At the r2SCAN level, the Σ3 (112)[1-10] symmetric tilt grain boundary in bcc Nb shows a radius of the largest empty sphere, measured to the nearest atom center of 1.90 Å.